Calculations on HfZrSi2O8 (Cm) with DFT-r2SCAN yield a m_e* of 2.04 mₑ.
With HSE06+D3, we obtain for YAlCl6 (C2) (-2% biaxial strain in the (001) plane) a m_e* of 1.10 mₑ.
Calculations on La6BiSbO6 (Cm) with DFT-r2SCAN yield a m_e* of 0.86 mₑ.
With WC, we obtain for ordered PbMgSe0.5Te1.5 (P-4m2) a m_e* of 0.73 mₑ.